Calculated properties

[LAK on r2SCAN geometries] amorphous Ga-Zn oxide (Ga:Zn = 2:1), Ga atom (neighbours O at 1.81, 1.83, 1.86 and 1.96 Å; nearest metal Zn at 2.74 Å; 4.65 Å from the defect) at an O vacancy (charge +1; the missing O was bonded to 3 Ga; nearest metals Ga at 1.8 Å, Ga at 1.9 Å, Ga at 2.7 Å, Ga at 3.4 Å and Zn at 3.4 Å) (remark: a learned potential made the glass; this form is never the stable one in HSE06): local s spin magnetization inside the PAW sphere = 0.005 electrons, p-orbital spin population in the atom's PAW sphere = 0.005 electrons, on-site d spin population (PAW sphere) = 0.000 electrons
[HSE06 on r2SCAN geometries] amorphous oxide of Ga and Zn in the atomic ratio 5:1, Ga atom (neighbours O at 1.78, 1.80 and 1.83 Å; nearest metal Ga at 2.77 Å; 1.9 Å from the defect) with the most spin in its sphere at an O vacancy (charge +1; the missing O was bonded to 2 Ga and 1 Zn; nearest metals Ga at 1.9 Å, Ga at 1.9 Å, Zn at 2.6 Å, Ga at 3.1 Å and Ga at 3.3 Å) (remark: a learned potential made the glass; this form is never the stable one in HSE06): local s spin magnetization inside the PAW sphere = 0.038 electrons, p-orbital spin population in the atom's PAW sphere = 0.088 electrons, on-site d spin population (PAW sphere) = 0.019 electrons
[LAK on r2SCAN geometries] low-density a-InGaZnO4 (ρ = 4.75 g/cm³), Zn atom (neighbours O at 1.93, 1.95, 2.01 and 2.03 Å; nearest metal Zn at 2.81 Å; 2.49 Å from the defect) at an O vacancy (charge +1; the missing O was bonded to 2 In and 1 Ga; nearest metals In at 1.6 Å, Ga at 1.9 Å, Zn at 2.5 Å, In at 2.8 Å and Ga at 3.0 Å) (remark: a learned potential made the glass; this form is never the stable one in HSE06): local s spin magnetization inside the PAW sphere = -0.004 electrons, p-orbital spin population in the atom's PAW sphere = -0.003 electrons, on-site d spin population (PAW sphere) = 0.013 electrons
[HSE06 on r2SCAN geometries] amorphous In-Ga oxide (In:Ga = 2:1), In atom (neighbours O at 2.03, 2.07, 2.16, 2.19 and 2.21 Å; nearest metal Ga at 2.96 Å; 2.46 Å from the defect) at an O vacancy (charge +1; the missing O was bonded to 4 In; nearest metals In at 2.1 Å, In at 2.2 Å, In at 2.4 Å, In at 2.5 Å and Ga at 3.4 Å) (remark: a learned potential made the glass; it may ionize in a larger cell; this form is never the stable one in HSE06): local s spin magnetization inside the PAW sphere = 0.009 electrons, p-orbital spin population in the atom's PAW sphere = 0.004 electrons, on-site d spin population (PAW sphere) = 0.001 electrons
[HSE06 on r2SCAN geometries] amorphous mixed oxide of indium, gallium and zinc in the atomic proportions 5:1:6, In atom (neighbours O at 2.08, 2.11, 2.12, 2.23 and 2.23 Å; nearest metal Zn at 2.92 Å; 4.81 Å from the defect) at an O vacancy (charge +1; the missing O was bonded to 2 In, 1 Ga and 1 Zn; nearest metals Ga at 1.8 Å, In at 2.0 Å, Zn at 2.4 Å, In at 2.7 Å and In at 3.6 Å) (remark: a learned potential made the glass; this form is never the stable one in HSE06): local s spin magnetization inside the PAW sphere = 0.002 electrons, p-orbital spin population in the atom's PAW sphere = 0.002 electrons, on-site d spin population (PAW sphere) = 0.001 electrons
[HSE06 on r2SCAN geometries] amorphous mixed oxide of indium, gallium and zinc in the atomic proportions 1:1:2, O atom (neighbours Zn at 1.88 Å (which has 3 O), Zn at 2.02 Å (4 O), In at 2.18 Å (5 O), Zn at 2.19 Å (4 O); 2.6 Å from the defect) at an O vacancy (charge +1; the missing O was bonded to 2 In and 2 Zn; nearest metals In at 2.0 Å, Zn at 2.0 Å, In at 2.5 Å, Zn at 2.6 Å and Zn at 3.5 Å) (remark: a learned potential made the glass; this form is never the stable one in HSE06): local s spin magnetization inside the PAW sphere = 0.003 electrons, p-orbital spin population in the atom's PAW sphere = 0.036 electrons
[LAK on r2SCAN geometries] amorphous In-Ga-Zn oxide (In:Ga:Zn = 1:3:6), In atom (neighbours O at 2.09, 2.09, 2.16, 2.24, 2.24 and 2.29 Å; nearest metal Ga at 3.02 Å; 4.97 Å from the defect) at an O vacancy holding one H (charge 0; as H on metal; the missing O was bonded to 1 Ga and 2 Zn; nearest metals Ga at 1.7 Å, Zn at 1.8 Å, Zn at 2.2 Å, Zn at 2.6 Å and Ga at 3.2 Å) (remark: a learned potential made the glass; this form is never the stable one in HSE06): local s spin magnetization inside the PAW sphere = 0.003 electrons, p-orbital spin population in the atom's PAW sphere = 0.002 electrons, on-site d spin population (PAW sphere) = 0.001 electrons
[LAK on r2SCAN geometries] amorphous Ga-Zn oxide (Ga:Zn = 1:1), O atom (neighbours Ga at 1.86 Å (which has 4 O), Ga at 1.86 Å (3 O), Zn at 2.00 Å (4 O); 2.9 Å from the defect) at an O vacancy (charge +1; the missing O was bonded to 2 Ga and 1 Zn; nearest metals Ga at 1.7 Å, Ga at 1.9 Å, Zn at 2.6 Å, Zn at 2.8 Å and Ga at 3.3 Å) (remark: a learned potential made the glass; it may ionize in a larger cell; this form is never the stable one in HSE06): local s spin magnetization inside the PAW sphere = 0.008 electrons, p-orbital spin population in the atom's PAW sphere = 0.071 electrons
[r2SCAN meta-GGA] amorphous oxide of In and Zn in the atomic ratio 5:1, In atom (neighbours O at 2.08, 2.10, 2.17, 2.21 and 2.22 Å; nearest metal Zn at 2.92 Å; 1.98 Å from the defect) at an O vacancy (charge +1; the missing O was bonded to 3 In; nearest metals In at 2.0 Å, In at 2.0 Å, In at 2.3 Å, Zn at 3.4 Å and Zn at 3.5 Å) (remark: a learned potential made the glass; it may ionize in a larger cell; this form is never the stable one in HSE06): local s spin magnetization inside the PAW sphere = 0.008 electrons, p-orbital spin population in the atom's PAW sphere = 0.005 electrons, on-site d spin population (PAW sphere) = 0.004 electrons
[LAK on r2SCAN geometries] amorphous mixed oxide of indium, gallium and zinc in the atomic proportions 3:1:1, In atom (neighbours O at 2.03, 2.03, 2.07 and 2.29 Å; nearest metal Ga at 3.23 Å; 2.6 Å from the defect) at an O vacancy (charge +1; the missing O was bonded to 2 In and 1 Ga; nearest metals Ga at 1.9 Å, In at 2.2 Å, In at 2.6 Å, In at 3.5 Å and In at 3.7 Å) (remark: a learned potential made the glass; it may ionize in a larger cell; this form is never the stable one in HSE06): local s spin magnetization inside the PAW sphere = 0.006 electrons, p-orbital spin population in the atom's PAW sphere = 0.000 electrons, on-site d spin population (PAW sphere) = 0.000 electrons
[r2SCAN meta-GGA] amorphous mixed oxide of indium, gallium and zinc in the atomic proportions 4:1:1, O atom (neighbours Zn at 1.97 Å (which has 4 O), In at 2.09 Å (5 O), In at 2.09 Å (3 O); 3.5 Å from the defect) at an O vacancy holding one H (charge 0; as H on metal; the missing O was bonded to 1 In and 2 Ga; nearest metals In at 1.9 Å, Zn at 2.0 Å, In at 2.4 Å, In at 2.5 Å and Ga at 3.4 Å) (remark: a learned potential made the glass; the structure isn't a minimum in HSE06; this form is never the stable one in HSE06): local s spin magnetization inside the PAW sphere = 0.004 electrons, p-orbital spin population in the atom's PAW sphere = 0.063 electrons
[HSE06 on r2SCAN geometries] amorphous oxide of In and Zn in the atomic ratio 1:1, In atom (neighbours O at 2.15, 2.16, 2.20, 2.25, 2.25 and 2.27 Å; nearest metal Zn at 3.02 Å; 3.97 Å from the defect) at interstitial H (charge 0; as H on metal; nearest metals Zn at 1.6 Å, Zn at 1.9 Å, In at 2.4 Å, Zn at 3.1 Å and Zn at 3.2 Å) (remark: a learned potential made the glass; the structure isn't a minimum in HSE06; this form is never the stable one in HSE06): local s spin magnetization inside the PAW sphere = -0.002 electrons, p-orbital spin population in the atom's PAW sphere = -0.001 electrons, on-site d spin population (PAW sphere) = 0.001 electrons